r2SCAN meta-GGA gives Ga2La2Zn3 [C2/m, No. 12] an elastic-constant Debye temperature TD of 255.7 K.
GGA-PBEsol predicts that Pb7S3Se4 [C2/m, No. 12] has an elastic-constant Debye temperature TD of 215.0 K.
GGA-PBEsol gives MgO3V [Cmcm, No. 63] an elastic-constant Debye temperature TD of 477.9 K.
SevenNet-0 (machine-learned potential) predicts that Ag3FS2SeTe [Cm, No. 8] has an elastic-constant Debye temperature TD of 107.8 K.
GGA-PBEsol predicts that Au2CuSn4 [C2/m] has an elastic-constant Debye temperature TD of 194.6 K.
GGA-PBEsol predicts that Br3CaCd2Sb [P4/mmm, No. 123] has an elastic-constant Debye temperature TD of 198.8 K.
r2SCAN meta-GGA predicts that Ba3Si8Sr [P-3m1, No. 164] has an elastic-constant Debye temperature TD of 362.6 K.
EAM (force field) predicts that CoTa6W5 [Immm, No. 71] has an elastic-constant Debye temperature TD of 295.3 K.
GGA-PBEsol predicts that Ca2Ni2Zn [Immm] has an elastic-constant Debye temperature TD of 324.0 K.
PET-MAD-S 1.6 (machine-learned potential) predicts that Ca6CuGa6PdSn4 [P-62m, No. 189] has an elastic-constant Debye temperature TD of 273.2 K.
SevenNet-l3i5 (machine-learned potential) predicts that As4GaIn4Sb [Imm2, No. 44] has an elastic-constant Debye temperature TD of 208.2 K.
PET-OMAD-S (machine-learned potential) predicts that HfSnZnN [Cmcm] has an elastic-constant Debye temperature TD of 220.3 K.
GGA-PBEsol predicts that BiSc5 [Cmmm, No. 65] has an elastic-constant Debye temperature TD of 278.5 K.
GGA-PBEsol predicts that Se3Ti2 [P2_1/m, No. 11] has an elastic-constant Debye temperature TD of 325.1 K.
GGA-PBEsol predicts that PbCdSn2S4 [C2/m] has an elastic-constant Debye temperature TD of 238.6 K.
MACE-MPA-0 (machine-learned potential) gives Hf3TiMo2C4N2 [C2] an elastic-constant Debye temperature TD of 565.4 K.